Calculated properties

orthorhombic Mo₃NiPt₂ in Pmma
functional: r2SCAN
crystal density: 14.09 g/cm³
ΔE vs. competing phases: 30 meV per atom
atomization energy per atom: 5.68 eV/atom
DOS at EF: 0.75 per eV per atom

TaNb4S4 in I4/m
functional: r2SCAN
net magnetization: 0.00 μB/atom

MnF2 in Pca21
functional: r2SCAN+U
enthalpy of formation: -2.95 eV/atom
measured: MnF2 (P42/mnm): formation enthalpy -189 kcal/mol (single crystal, 298 K)

monoclinic ordered CdSnSb₀.₅As₁.₅ in C2
functional: HSE06
calculated electronic band gap: 0.18 eV

monoclinic HfMg₂Se₈Sn₂(111̄) surface in C2/m
functional: r2SCAN+rVV10
specific surface energy: 0.46 J m⁻²

tetragonal Al₈HfNi₆Pd₄Zn in I4̄
functional: r2SCAN
crystal density: 7.78 g/cm³
ΔE vs. competing phases: 82 meV per atom
atomization energy per atom: 4.70 eV/atom
DOS at EF: 0.36 per eV per atom

tetragonal Bi₂Gd₄O₉ in I4/m
functional: r2SCAN
modulus of rigidity: 36 GPa
Young's modulus: 95 GPa

langasite-type strontium gallogermanate(022̄1) surface
functional: r2SCAN
specific surface energy: 1.23 J m⁻²

monoclinic C₁₄GeSnTa₁₅ in P2₁/m
functional: r2SCAN
crystal density: 13.74 g/cm³
ΔE vs. competing phases: 35 meV per atom
atomization energy per atom: 8.14 eV/atom
DOS at EF: 0.33 per eV per atom

hexagonal C₄HfTi₂W(202̄3) surface in P6₃/mmc
functional: r2SCAN
specific surface energy: 3.05 J m⁻²

pure-silica chabazite (silicon(IV) oxide), Cuᵢ center
functional: r2SCAN, against HSE06's band edges
donor ionisation energy (EC − ED): 2.43 eV
energy of the defect's acceptor level (E_VBM = 0): 6.63 eV
ionisation energy of the defect's deepest level with respect to the closer band edge: 2.43 eV

cubic BRh₆Ti₂ in Fm3̄m
functional: r2SCAN
crystal density: 10.00 g/cm³
ΔE vs. competing phases: -62 meV per atom
atomization energy per atom: 6.09 eV/atom
DOS at EF: 0.56 per eV per atom

rhombohedral ordered Hf₀.₅Ti₀.₅N(101̄4) surface in R3̄m, sites: 2
functional: RPA, on RPBE's structures
CO adsorption energy (RPA): -0.55 eV

monoclinic AsPRhSi in P2₁
functional: r2SCAN
enthalpy of formation: -0.52 eV/atom

Ti4GaGe3Sb3Te in Pm, (10-1) surface
functional: RPBE
energy of chlorine adsorption with the revised Perdew–Burke–Ernzerhof (RPBE) functional: -1.78 eV

rhombohedral Al₃CoRu₃V in R3̄m
functional: r2SCAN
net magnetization: 0.00 μB/atom

monoclinic O₁₃Sn₅ZnZr in C2/m
functional: the study of doping limits (r2SCAN, against HSE06's band edges)
p-type Fermi-level pinning energy above the valence-band maximum: 1.62 eV
upper limit of the Fermi level under n-type doping, measured down from the CBM: -0.99 eV

monoclinic CuGdKO₆W in P2₁
functional: r2SCAN
V/N: 13.1 A^3/atom

monoclinic Ca₃GeS₄Y₂(201) surface in C2/m
functional: r2SCAN
specific surface energy: 0.61 J m⁻²

tetragonal Pd₅SnTe₂(001) surface in I4/mmm
functional: r2SCAN
specific surface energy: 0.17 J m⁻²

hexagonal Rh₃SbTe₂(101̄1) surface in P6₃/mmc
functional: r2SCAN+rVV10
specific surface energy: 0.96 J m⁻²

orthorhombic BeMg₂Te₃ in Cmc2₁
functional: r2SCAN+rVV10
K0: 45 GPa

orthorhombic ordered Hg₀.₂₅Zn₀.₇₅Te in Pmn2₁
functional: r2SCAN+rVV10
V/N: 29.6 A^3/atom

monoclinic Bi₇GdGe₇MnTe₂₀(112̄) surface in Cm
functional: r2SCAN+rVV10
specific surface energy: 0.38 J m⁻²

tetragonal InNaTe₂ in I4/mcm
functional: HSE06
calculated lowest direct bandgap: 1.59 eV
crystal density: 5.17 g/cm³

orthorhombic Cu₂SrTe₂ in Pnma
functional: r2SCAN+rVV10
net magnetization: 0.00 μB/atom

Mn2AsTe in Pna21
functional: r2SCAN
enthalpy of formation: -0.32 eV/atom

triclinic Cu₃K₂Li₃O₁₂P₃Rb in P1
functional: HSE06
calculated lowest direct bandgap: 4.60 eV
bandgap calculated with spin–orbit coupling (SOC): 4.43 eV
crystal density: 3.38 g/cm³
ΔE vs. competing phases: 91 meV per atom

monoclinic O₅Sb₂Si in C2/c
functional: HSE06
calculated electronic band gap: 4.61 eV

tetragonal AsScTe in P4/nmm
functional: r2SCAN
net magnetization: 0.00 μB/atom

triclinic O₄SbTa in P1̄
functional: r2SCAN
enthalpy of formation: -2.38 eV/atom

Ni16CuSn3GePTeSe in Imm2
functional: r2SCAN
net magnetization: 0.00 μB/atom